Calculated properties

Task: estimate the r2SCAN meta-GGA result for BaCoN (Cmcm).
Answer: calculated lowest direct bandgap 0.20 eV

Task: estimate the DD-r²SCANH with spin-orbit coupling result for LaRhS3 (Pnma).
Answer: calculated band gap 1.26 eV